Computed values

With DFT-PBE, we obtain for In2Tl2CdAs4Se [R3m] a density of 6.108 g/cm³, a mean distance to the nearest neighbour of 2.694 Å, a lattice constant a of 4.429 Å, a lattice constant c of 54.22 Å, a mean distance from In to its 4 nearest neighbours of 2.696 Å and a mean distance from Tl to its 4 nearest neighbours of 2.729 Å.
Calculations on the (0 1 0) surface plane of tantalum niobium oxide (TaNbO5) [Cm] (slab thickness = 3.9 Å) with PBE0@PBE yield a calculated smallest direct gap of 5.449 eV.
Calculations on the (0001) surface of ilmenite-type LiTaO3 [R-3] (19.3 Å film) with DFT-PBEsol yield a calculated band gap of 4.39 eV. Experimentally, bulk LiTaO3 (R3c) has a band gap of 4.7 eV.
Calculations on an InTa4Te4Se4(0 0 1) slab [F-43m] (slab thickness = 11.2 Å) with PET-OMat-S (machine-learned potential) yield a surface energy of 0.18 J/m².
Calculations on Sc4Y2AlGaN8 [Fmmm] with vdW-DF-C09 (remark: doubtful: it includes the strain energy of another functional's geometry) yield an energy of mixing from Sc2YGaN4 and Sc2YAlN4 in the Pmmm structure of -1.999 meV/atom.
Calculations on scandium gallium oxide (ScGaO3) [C2/m] with DFT (LDA) (remark: doubtful: it includes the strain energy of another functional's geometry) yield a formation energy of -3.00 eV per atom.
With optB86b-vdW, we obtain for the (0 0 1) surface plane of lead fluoride (PbF2) [P41212] (slab thickness = 10.0 Å) an electron affinity of 2.52 eV.
Calculations on the V_{P} (q = 0) defect (next to 1 Al, 1 Ga and 2 In) in GaAlIn2P3As [Amm2] (periodic cell with 32 atoms) with DFT-HSE06 yield a calculated widest gap near the Fermi level of 0.887 eV and a calculated gap between filled and empty levels of 0.000 eV.
With PBE+D3(BJ), we obtain for Zn3SSeTe [Cm] (remark: doubtful) a hole mass (harmonic mean over directions) of 0.232 m_e.
With rev-vdW-DF2, we obtain for the Co_{Fe} defect in iron niobium selenide (FeNbSe4) [P-6m2] (1/4 substitution) a substitution energy of 0.21 eV.
Calculations on B2 PtAl [Pm-3m] with DFT (LDA) yield a formation energy of -0.97 eV per atom. When PtAl (P213) is measured, the formation enthalpy is -47.95 kcal/mol (298 K).
Calculations on a ZnCd2SSe2(1 0 0) slab [I-4m2] (slab thickness = 4.2 Å) with HSE06@PBE yield a calculated smallest direct gap of 2.864 eV.
With DFT-r2SCAN, we obtain for the Ga_{B} defect in Th3B2C3 [P2/m] (1/8 substitution) a lattice constant a of 3.725 Å, a lattice constant b of 3.826 Å, a lattice constant c of 9.361 Å, a mean distance from the doped site to its nearest neighbour of 1.921 Å and a change in volume per atom of 1.370 %.
Calculations on In6As2PSb3 [P31m] with PET-OMAD-S (machine-learned potential) yield a bulk modulus of 47 GPa.
Calculations on an intermetallic TiW(0 0 1) slab [P21/m] (slab thickness = 20.5 Å) with DFT-PBE yield a work function of 2.73 eV.
With DFT-PBE, we obtain for the (10-10) surface of Ti3CN2 [P-3m1] (5.2 Å film) a mean distance to the nearest neighbour of 1.934 Å, a distance between the film's outermost nuclei of 4.013 Å and a shortest distance between two atoms of 1.902 Å.